Simulation summary

## BeMoN2 (space group R3m), (01-15) surface
r²SCAN results
remark: may be polar
surface energy per unit area: 2.8 J/m2

## gallium(III) sulfide (Ga2S3) (space group P6_3cm, No. 185)
r²SCAN+rVV10 results
calculated E_g: 3.0 eV
experiment: Ga2S3 (α, monoclinic, Cc): optical gap = 3.44 eV

## Ta2Si3As (space group Pmma, No. 51)
r²SCAN results
magnetization M: 0.0 μ_B/atom

## LaTa3W3MoS14 (space group P6_3/m, No. 176), (0001) facet
r²SCAN+rVV10 results
VBM depth below vacuum (semi-local functional): 3.33 eV
χ (semilocal DFT): 2.21 eV

## CoRuOsAu2Al4 (space group Cmcm, No. 63)
r²SCAN results
formation enthalpy: -0.5 eV per atom

## Cs4Na3SrSbTe3 (space group C2/m)
HSE06+D3 results
calculated minimum direct band gap: 2.22 eV
calculated band-gap energy (incl. SOC): 2.10 eV
crystal density: 4.22 g/cc
energy relative to competing phases: 37 meV per atom

## NaMgCuSi (space group Pmn2_1, No. 31)
r²SCAN results
magnetization M: 0.0 μ_B/atom

## A15 V3Sb (space group Pm-3n)
GGA-PBEsol results
crystal density: 7.89 g/cc
energy relative to competing phases: -151 meV per atom
electronic density of states at the Fermi level N(E_F): 0.47 per eV per atom

## Cd2Be3Se4S (space group P2_1, No. 4), neutral Cd vacancy
r²SCAN+rVV10 results
ΔM_tot per vacancy: 1.76 Bohr magnetons

## Si3As2H6 (space group I-43m)
r²SCAN results
modulus of rigidity: 1 GPa
tensile modulus: 4 GPa

## MgIn4Sn2Te5I4 (space group P3m1, No. 156)
r²SCAN+rVV10 results
mean atomic volume: 36 Å³ per atom

## Zn2RuCl6 (space group C2/m, No. 12), (001) facet
r²SCAN+rVV10 results
surface energy per unit area: 0.1 J/m2